Computed values

According to LDA, V₂MnCo₉ (P4/mmm, tetragonal) (remark: doubtful: it includes the strain energy of another functional's geometry) has a ΔEf of -0.14 eV/atom.
According to BLYP, Pb₃CdS₄ (Pm3̄m, cubic) has a ΔEf of -0.61 eV/atom.
At the PET-OMAD-S (machine-learned potential) level, Cd₃Zn₃S₄Se₂ (C2, monoclinic) shows a ΔEf of -0.68 eV/atom.
At the PBEsol level, Ba2GaSe (Cmcm) shows a ΔEf of -1.19 eV/atom.
According to r²SCAN+D3(BJ), a two-dimensional crystal of NbMoSe₄ (C2/m, monoclinic) (1L) has a ΔEf of -0.75 eV/atom.
At the r²SCAN+D3(BJ) level, a two-dimensional crystal of SbNbSe₄ (C2/m, monoclinic) (1L) shows a ΔEf of -0.50 eV/atom.
According to PET-MAD-S 1.6 (machine-learned potential), Ba₂TaS₂Se₂ (I4/mmm, tetragonal) has a ΔEf of -1.91 eV/atom.
At the r²SCAN+D3(BJ) level, a sheet of Hf2ZrSnS8 (Pm) (1 layer) shows a ΔEf of -1.46 eV/atom.
At the r2SCAN level, LaMoO₄ (C2/c, monoclinic) shows a ΔEf of -2.88 eV/atom.
According to optB88-vdW, LaPS (Pnma, orthorhombic) (remark: doubtful: it includes the strain energy of another functional's geometry) has a ΔEf of -1.84 eV/atom.
According to PBEsol, LiI (Fm-3m) has a ΔEf of -1.39 eV/atom. Experimentally, it has a formation enthalpy of -64.8 kcal/mol (single crystal, 298 K).
According to r²SCAN+rVV10, LaYAu₄ (P4/mmm, tetragonal) has a ΔEf of -0.85 eV/atom.
At the PET-OMat-S (machine-learned potential) level, Rh₂Ge (Pnma, orthorhombic) shows a ΔEf of -0.46 eV/atom.
According to MS-B86bl, Sr₂P (Fd3̄m, cubic) (remark: doubtful: it includes the strain energy of another functional's geometry) has a ΔEf of -0.93 eV/atom.
According to RPA@r²SCAN, ordered SrSi₀.₅Ge₀.₅H₆ (R3̄m, rhombohedral) has a ΔEf of -0.15 eV/atom.
According to r²SCAN+D3(BJ)-ATM+SOC, W₅RuIr₄ (P4/mmm, tetragonal) (remark: doubtful: it includes the strain energy of another functional's geometry) has a ΔEf of -0.20 eV/atom.
At the PBEsol level, HfZrTiPd2Ni2As4 (Pm) shows a ΔEf of -0.82 eV/atom.
At the PBEsol level, ScMoO₂ (R3̄m, rhombohedral) shows a ΔEf of -2.17 eV/atom.
According to SevenNet-l3i5 (machine-learned potential), Cs₂AgCuBr₆ (I4/mmm, tetragonal) has a ΔEf of -1.03 eV/atom.
At the r²SCAN+SOC level, Ag3Te (P63/mmc) shows a ΔEf of 0.02 eV/atom.
According to WC, Cs₂Ga₂AsPO (Cm, monoclinic) has a ΔEf of -0.96 eV/atom.
At the PBEsol level, La3BiS2 (P-3m1) shows a ΔEf of -1.80 eV/atom.
According to HSE06, Au₄In₅Sn₃ (I4̄2m, tetragonal) has a ΔEf of -0.20 eV/atom.
According to r2SCAN, Sr3CaAu6Ag2 (F222) has a ΔEf of -0.67 eV/atom.
At the LDA level, Na3LiC4N4 (Pm) (remark: doubtful: it includes the strain energy of another functional's geometry) shows a ΔEf of -0.13 eV/atom.
According to r²SCAN-L, Pb₅SnSe₆ (P2/m, monoclinic) (remark: doubtful: it includes the strain energy of another functional's geometry) has a ΔEf of -0.63 eV/atom.
According to PBEsol, NaCrSe2 (R3m) has a ΔEf of -0.75 eV/atom.
At the PBEsol level, Ti₂Pt₃Zn (C2/m, monoclinic) shows a ΔEf of -0.85 eV/atom.
According to SevenNet-l3i5 (machine-learned potential), Fe₂Sn₃Pb (Fmm2, orthorhombic) has a ΔEf of 0.12 eV/atom.
At the SOGGA level, VPtB (Cmcm, orthorhombic) (remark: doubtful: it includes the strain energy of another functional's geometry) shows a ΔEf of -0.68 eV/atom.
At the PBEsol+D3(BJ) level, CdZn₆O₇ (C2, monoclinic) (remark: doubtful: it includes the strain energy of another functional's geometry) shows a ΔEf of -1.52 eV/atom.
According to HSE06, barium tungsten oxide (BaWO₄) (P2₁/m, monoclinic) has a ΔEf of -2.60 eV/atom. As measured, BaWO4 (I41/a) has a formation enthalpy of -407 kcal/mol (298 K).